Calculated properties

Rb3AuGe4 [Pmmn, No. 59] by r2SCAN => net spin moment 0.00 μB/atom